{"compound": "thermal atomic layer deposition of Mo5Si3 from MoBr4, followed by SiH4 and then H2, on the Si-terminated Mo5Si3(110) surface", "system": "doses: 10 Pa for 2 s then 100 Pa for 10 s then 100 Pa for 10 s, with 5 s purges", "method": "a mean-field microkinetic model on rev-vdW-DF2 (worse than guessing on published processes)", "remark": "this model missed its lab check; growth from the precursor alone may be false; some by-products' volatility is assumed; no growth of Mo5Si3; that may be false, as this functional puts deposition too far uphill", "net growth per cycle of molybdenum at a deposition temperature of 100 °C [atoms/nm²]": 0.00, "net growth per cycle of silicon at a deposition temperature of 100 °C [atoms/nm²]": 0.00, "net growth per cycle of molybdenum at a deposition temperature of 200 °C [atoms/nm²]": 0.00, "net growth per cycle of silicon at a deposition temperature of 200 °C [atoms/nm²]": 0.00, "net growth per cycle of molybdenum at a deposition temperature of 300 °C [atoms/nm²]": 0.00, "net growth per cycle of silicon at a deposition temperature of 300 °C [atoms/nm²]": 0.00}
{"compound": "thermal ALD of Mo on Mo(110) from Mo(CH2CHCH2)Cp(CO)2, then H2O", "system": "doses: 10 Pa for 2 s then 100 Pa for 10 s, with 5 s purges", "method": "a mean-field microkinetic model on RPBE//rev-vdW-DF2 (worse than guessing on published processes)", "remark": "this model missed its lab check; the precursor already loosens a ligand as it lands; the model has no sink for the precursor's carbon, so any that stays limits growth; saturation is unsure, as dense layers rebuild the surface; no growth of Mo, with solid C favoured; that may be false, as this functional puts deposition too far uphill", "net growth per cycle of molybdenum at a deposition temperature of 400 °C [atoms/nm²]": 0.11}
{"compound": "thermal ALD of MoSi2 on Si-terminated hexagonal MoSi2(10-11) from Mo((CH3)3CN)2(N(CH3)2)2, then SiHCl3, then H2", "system": "doses: 10 Pa for 2 s then 100 Pa for 10 s then 100 Pa for 10 s, with 5 s purges", "method": "a mean-field microkinetic model on rev-vdW-DF2 (worse than guessing on published processes)", "remark": "this model missed its lab check; growth from the precursor alone may be false; the model has no sink for the precursor's carbon, so any that stays limits growth; some by-products' volatility is assumed; saturation is unsure, as dense layers rebuild the surface; no growth of MoSi2, with solid C favoured; that may be false, as this functional puts deposition too far uphill", "net growth per cycle of molybdenum at a deposition temperature of 200 °C [atoms/nm²]": 0.031, "net growth per cycle of silicon at a deposition temperature of 200 °C [atoms/nm²]": 0.035}